Simulation summary

FeCrH in Pmma / r2SCAN meta-GGA / formation energy per atom: 0.3 eV/atom
Tl2CaI4 in C2/m / WC (remark: doubtful: it includes the strain energy of another functional's geometry) / formation energy per atom: -1.2 eV/atom
ordered SnSe1.5Te0.5 in R3m / HSE06 hybrid DFT (remark: doubtful: it includes the strain energy of another functional's geometry) / formation energy per atom: 0.0 eV/atom
AlPtLaGe in Cmcm / AM05 (remark: doubtful: it includes the strain energy of another functional's geometry) / formation energy per atom: -1.0 eV/atom
Ru2CoPt4Cu in P4/mmm / rVV10 / formation energy per atom: 0.1 eV/atom
Cu5Au6 in Immm / DFT (PBEsol) / formation energy per atom: 0.0 eV/atom
MnZnO2F2 in Cmmm / rVV10 / formation energy per atom: -1.9 eV/atom
Sc2SSe2 in C2/m / r2SCAN meta-GGA / formation energy per atom: -2.0 eV/atom